crystal, case, method, remark, result
interstitial hydrogen in amorphous indium gallium zinc oxide (In:Ga:Zn = 2:3:1), "174-atom cell, configuration 4", DD-PBE0 + transition-state theory with r2SCAN prefactors, "a learned potential made the glass; the activation energy is too high, to judge by measurements", "common logarithm of the defect's diffusion coefficient in cm² s⁻¹, charge state +1, 100 °C -19.1; common logarithm of the defect's diffusion coefficient in cm² s⁻¹, charge state +1, 200 °C -15.5; common logarithm of the defect's diffusion coefficient in cm² s⁻¹, charge state +1, 300 °C -13.2; common logarithm of the defect's diffusion coefficient in cm² s⁻¹, charge state +1, 400 °C -11.6"
an O vacancy in amorphous In-Ga-Zn oxide (In:Ga:Zn = 1:1:2), 162-atom sample no. 3, r2SCAN + transition-state theory, a learned potential made the glass; not checked against measurements, "log10 D (cm²/s) at 100 °C, E_F at the CBM, with trapping in charge state 0 -18.6; log10 D (cm²/s) at 200 °C, E_F at the CBM, with trapping in charge state 0 -14.7; log10 D (cm²/s) at 300 °C, E_F at the CBM, with trapping in charge state 0 -12.3; log10 D (cm²/s) at 400 °C, E_F at the CBM, with trapping in charge state 0 -10.7"
hydrogen interstitial (H_i) in amorphous In-Zn oxide with In:Zn = 5:1, "174-atom cell, configuration 1", HSE06 + transition-state theory with r2SCAN prefactors, "a learned potential made the glass; the activation energy is too high, to judge by measurements", "common logarithm of the defect's diffusion coefficient in cm² s⁻¹, charge state +1, 100 °C -17.1; common logarithm of the defect's diffusion coefficient in cm² s⁻¹, charge state +1, 200 °C -14.0; common logarithm of the defect's diffusion coefficient in cm² s⁻¹, charge state +1, 300 °C -12.0; common logarithm of the defect's diffusion coefficient in cm² s⁻¹, charge state +1, 400 °C -10.5"
an O vacancy in amorphous In-Zn oxide (In:Zn = 2:1), mean over samples, HSE06 + transition-state theory with r2SCAN prefactors, a learned potential made the glass; not checked against measurements, "log10 D (cm²/s) at 100 °C, E_F at the CBM, with trapping in charge state 0 -16.0; log10 D (cm²/s) at 200 °C, E_F at the CBM, with trapping in charge state 0 -12.8; log10 D (cm²/s) at 300 °C, E_F at the CBM, with trapping in charge state 0 -10.7; log10 D (cm²/s) at 400 °C, E_F at the CBM, with trapping in charge state 0 -9.2"
O vacancy in low-density a-InGaZnO4 (density 5.53 g/cm³), "168-atom cell, configuration 6", HISS + transition-state theory with r2SCAN prefactors, a learned potential made the glass; not checked against measurements, "common logarithm of the defect's diffusion coefficient in cm² s⁻¹, charge state +2, 100 °C -23.6; common logarithm of the defect's diffusion coefficient in cm² s⁻¹, charge state +2, 200 °C -19.0; common logarithm of the defect's diffusion coefficient in cm² s⁻¹, charge state +2, 300 °C -16.0; common logarithm of the defect's diffusion coefficient in cm² s⁻¹, charge state +2, 400 °C -13.9"
interstitial hydrogen in amorphous indium gallium zinc oxide (In:Ga:Zn = 1:3:2), "168-atom cell, configuration 5", HSE06 + transition-state theory with r2SCAN prefactors, "a learned potential made the glass; the activation energy is too high, to judge by measurements", "common logarithm of the defect's diffusion coefficient in cm² s⁻¹, charge state +1, 100 °C -20.7; common logarithm of the defect's diffusion coefficient in cm² s⁻¹, charge state +1, 200 °C -16.5; common logarithm of the defect's diffusion coefficient in cm² s⁻¹, charge state +1, 300 °C -13.9; common logarithm of the defect's diffusion coefficient in cm² s⁻¹, charge state +1, 400 °C -12.0"
hydrogen interstitial (H_i) in amorphous In-Zn oxide with In:Zn = 1:3, average of all samples, HSE06 (relaxed in HSE06) + transition-state theory with r2SCAN prefactors, "a learned potential made the glass; the activation energy is too high, to judge by measurements", "log10 D (cm²/s) at 100 °C, E_F at the CBM, with trapping in charge state -1 -18.9; log10 D (cm²/s) at 200 °C, E_F at the CBM, with trapping in charge state -1 -15.1; log10 D (cm²/s) at 300 °C, E_F at the CBM, with trapping in charge state -1 -12.7; log10 D (cm²/s) at 400 °C, E_F at the CBM, with trapping in charge state -1 -11.0"
oxygen vacancy (V_O) in amorphous gallium zinc oxide with Ga:Zn = 1:2, "156-atom cell, configuration 6", HISS + transition-state theory with r2SCAN prefactors, a learned potential made the glass; not checked against measurements, "log10 D (cm²/s) at 100 °C, E_F at the CBM, with trapping in charge state 0 -37.4; log10 D (cm²/s) at 200 °C, E_F at the CBM, with trapping in charge state 0 -29.7; log10 D (cm²/s) at 300 °C, E_F at the CBM, with trapping in charge state 0 -24.7; log10 D (cm²/s) at 400 °C, E_F at the CBM, with trapping in charge state 0 -21.2"
oxygen vacancy (V_O) in amorphous indium gallium zinc oxide with In:Ga:Zn = 4:2:3, "168-atom cell, configuration 3", DD-PBE0 + transition-state theory with r2SCAN prefactors, a learned potential made the glass; not checked against measurements; corrected for the glass's own relaxation, "log10 D (cm²/s) at 100 °C, E_F at the CBM, with trapping in charge state 0 -23.5; log10 D (cm²/s) at 200 °C, E_F at the CBM, with trapping in charge state 0 -18.8; log10 D (cm²/s) at 300 °C, E_F at the CBM, with trapping in charge state 0 -15.7; log10 D (cm²/s) at 400 °C, E_F at the CBM, with trapping in charge state 0 -13.4"
interstitial hydrogen in amorphous indium gallium zinc oxide (In:Ga:Zn = 2:1:2), "161-atom cell, configuration 3", HISS + transition-state theory with r2SCAN prefactors, "a learned potential made the glass; the activation energy is too high, to judge by measurements", "common logarithm of the defect's diffusion coefficient in cm² s⁻¹, charge state +1, 100 °C -16.5; common logarithm of the defect's diffusion coefficient in cm² s⁻¹, charge state +1, 200 °C -13.3; common logarithm of the defect's diffusion coefficient in cm² s⁻¹, charge state +1, 300 °C -11.3; common logarithm of the defect's diffusion coefficient in cm² s⁻¹, charge state +1, 400 °C -9.9"
oxygen vacancy (V_O) in amorphous indium gallium zinc oxide with In:Ga:Zn = 5:1:6, "162-atom cell, configuration 6", DD-PBE0 + transition-state theory with r2SCAN prefactors, a learned potential made the glass; not checked against measurements, "log10 D (cm²/s) at 100 °C, E_F at the CBM, with trapping in charge state 0 -15.8; log10 D (cm²/s) at 200 °C, E_F at the CBM, with trapping in charge state 0 -12.5; log10 D (cm²/s) at 300 °C, E_F at the CBM, with trapping in charge state 0 -10.3; log10 D (cm²/s) at 400 °C, E_F at the CBM, with trapping in charge state 0 -8.8"
an O vacancy in amorphous Ga-Zn oxide (Ga:Zn = 2:1), 168-atom sample no. 3, HSE06 (relaxed in HSE06) + transition-state theory with r2SCAN prefactors, a learned potential made the glass; not checked against measurements, "log10 D (cm²/s) at 100 °C, E_F at the CBM, with trapping in charge state 0 -27.8; log10 D (cm²/s) at 200 °C, E_F at the CBM, with trapping in charge state 0 -21.9; log10 D (cm²/s) at 300 °C, E_F at the CBM, with trapping in charge state 0 -18.1; log10 D (cm²/s) at 400 °C, E_F at the CBM, with trapping in charge state 0 -15.4"
oxygen vacancy (V_O) in amorphous indium gallium zinc oxide with In:Ga:Zn = 3:2:1, "174-atom cell, configuration 1", DD-PBE0 + transition-state theory with r2SCAN prefactors, a learned potential made the glass; not checked against measurements; the highest saddle's energy is only estimated, "common logarithm of the defect's diffusion coefficient in cm² s⁻¹, charge state +2, 100 °C -21.0; common logarithm of the defect's diffusion coefficient in cm² s⁻¹, charge state +2, 200 °C -16.6; common logarithm of the defect's diffusion coefficient in cm² s⁻¹, charge state +2, 300 °C -13.8; common logarithm of the defect's diffusion coefficient in cm² s⁻¹, charge state +2, 400 °C -11.8"
oxygen vacancy (V_O) in amorphous indium gallium zinc oxide with In:Ga:Zn = 1:4:1, "174-atom cell, configuration 3", DD-PBE0 + transition-state theory with r2SCAN prefactors, a learned potential made the glass; not checked against measurements, "log10 D (cm²/s) at 100 °C, E_F at the CBM, with trapping in charge state 0 -37.6; log10 D (cm²/s) at 200 °C, E_F at the CBM, with trapping in charge state 0 -29.8; log10 D (cm²/s) at 300 °C, E_F at the CBM, with trapping in charge state 0 -24.7; log10 D (cm²/s) at 400 °C, E_F at the CBM, with trapping in charge state 0 -21.1"
oxygen vacancy in amorphous Ga2O3, "180-atom cell, configuration 3", r2SCAN + transition-state theory, a learned potential made the glass; not checked against measurements, "common logarithm of the defect's diffusion coefficient in cm² s⁻¹, charge state +2, 100 °C -22.6; common logarithm of the defect's diffusion coefficient in cm² s⁻¹, charge state +2, 200 °C -18.3; common logarithm of the defect's diffusion coefficient in cm² s⁻¹, charge state +2, 300 °C -15.5; common logarithm of the defect's diffusion coefficient in cm² s⁻¹, charge state +2, 400 °C -13.5"
oxygen vacancy (V_O) in amorphous indium gallium zinc oxide with In:Ga:Zn = 1:1:4, "156-atom cell, configuration 5", HSE06 (relaxed in HSE06) + transition-state theory with r2SCAN prefactors, a learned potential made the glass; not checked against measurements; corrected for the glass's own relaxation, "log10 D (cm²/s) at 100 °C, E_F at the CBM, with trapping in charge state 0 -19.9; log10 D (cm²/s) at 200 °C, E_F at the CBM, with trapping in charge state 0 -15.9; log10 D (cm²/s) at 300 °C, E_F at the CBM, with trapping in charge state 0 -13.3; log10 D (cm²/s) at 400 °C, E_F at the CBM, with trapping in charge state 0 -11.5"
oxygen vacancy (V_O) in amorphous indium zinc oxide with In:Zn = 1:1, average of all samples, DD-PBE0 + transition-state theory with r2SCAN prefactors, a learned potential made the glass; not checked against measurements, "common logarithm of the defect's diffusion coefficient in cm² s⁻¹, charge state +2, 100 °C -18.6; common logarithm of the defect's diffusion coefficient in cm² s⁻¹, charge state +2, 200 °C -15.1; common logarithm of the defect's diffusion coefficient in cm² s⁻¹, charge state +2, 300 °C -12.9; common logarithm of the defect's diffusion coefficient in cm² s⁻¹, charge state +2, 400 °C -11.3"
oxygen vacancy (V_O) in amorphous indium gallium zinc oxide with In:Ga:Zn = 1:2:1, "171-atom cell, configuration 2", DD-PBE0 + transition-state theory with r2SCAN prefactors, a learned potential made the glass; not checked against measurements; corrected for the glass's own relaxation, "common logarithm of the defect's diffusion coefficient in cm² s⁻¹, charge state +2, 100 °C -18.7; common logarithm of the defect's diffusion coefficient in cm² s⁻¹, charge state +2, 200 °C -15.4; common logarithm of the defect's diffusion coefficient in cm² s⁻¹, charge state +2, 300 °C -13.2; common logarithm of the defect's diffusion coefficient in cm² s⁻¹, charge state +2, 400 °C -11.8"
oxygen vacancy in amorphous In2O3, "180-atom cell, configuration 5", r2SCAN + transition-state theory, a learned potential made the glass; not checked against measurements, "common logarithm of the defect's diffusion coefficient in cm² s⁻¹, charge state +2, 100 °C -16.5; common logarithm of the defect's diffusion coefficient in cm² s⁻¹, charge state +2, 200 °C -13.3; common logarithm of the defect's diffusion coefficient in cm² s⁻¹, charge state +2, 300 °C -11.2; common logarithm of the defect's diffusion coefficient in cm² s⁻¹, charge state +2, 400 °C -9.7"
interstitial H in amorphous In-Ga-Zn oxide (In:Ga:Zn = 2:1:1), mean over samples, r2SCAN + transition-state theory, "a learned potential made the glass; the activation energy is too high, to judge by measurements", "log10 D (cm²/s) at 100 °C, E_F at the CBM, with trapping in charge state -1 -18.3; log10 D (cm²/s) at 200 °C, E_F at the CBM, with trapping in charge state -1 -14.7; log10 D (cm²/s) at 300 °C, E_F at the CBM, with trapping in charge state -1 -12.4; log10 D (cm²/s) at 400 °C, E_F at the CBM, with trapping in charge state -1 -10.8"
an O vacancy in amorphous In-Ga-Zn oxide (In:Ga:Zn = 4:1:1), 174-atom sample no. 6, DD-PBE0 + transition-state theory with r2SCAN prefactors, a learned potential made the glass; not checked against measurements, "log10 D (cm²/s) at 200 °C, E_F at the CBM, with trapping in charge state 0 -11.7; log10 D (cm²/s) at 300 °C, E_F at the CBM, with trapping in charge state 0 -9.9; log10 D (cm²/s) at 400 °C, E_F at the CBM, with trapping in charge state 0 -8.7"
hydrogen interstitial (H_i) in amorphous Ga-Zn oxide with Ga:Zn = 1:1, "162-atom cell, configuration 1", DD-PBE0 + transition-state theory with r2SCAN prefactors, "a learned potential made the glass; the activation energy is too high, to judge by measurements", "common logarithm of the defect's diffusion coefficient in cm² s⁻¹, charge state +1, 100 °C -19.2; common logarithm of the defect's diffusion coefficient in cm² s⁻¹, charge state +1, 200 °C -15.2; common logarithm of the defect's diffusion coefficient in cm² s⁻¹, charge state +1, 300 °C -12.6; common logarithm of the defect's diffusion coefficient in cm² s⁻¹, charge state +1, 400 °C -10.8"
oxygen vacancy (V_O) in amorphous indium gallium zinc oxide with In:Ga:Zn = 1:3:6, "154-atom cell, configuration 2", HSE06 (relaxed in HSE06) + transition-state theory with r2SCAN prefactors, a learned potential made the glass; not checked against measurements; corrected for the glass's own relaxation, "common logarithm of the defect's diffusion coefficient in cm² s⁻¹, charge state +2, 100 °C -25.3; common logarithm of the defect's diffusion coefficient in cm² s⁻¹, charge state +2, 200 °C -20.0; common logarithm of the defect's diffusion coefficient in cm² s⁻¹, charge state +2, 300 °C -16.6; common logarithm of the defect's diffusion coefficient in cm² s⁻¹, charge state +2, 400 °C -14.3"
oxygen vacancy (V_O) in amorphous indium gallium zinc oxide with In:Ga:Zn = 3:1:1, "168-atom cell, configuration 5", r2SCAN + transition-state theory, a learned potential made the glass; not checked against measurements; corrected for the glass's own relaxation, "common logarithm of the defect's diffusion coefficient in cm² s⁻¹, charge state +2, 100 °C -15.3; common logarithm of the defect's diffusion coefficient in cm² s⁻¹, charge state +2, 200 °C -12.7; common logarithm of the defect's diffusion coefficient in cm² s⁻¹, charge state +2, 300 °C -10.9; common logarithm of the defect's diffusion coefficient in cm² s⁻¹, charge state +2, 400 °C -9.7"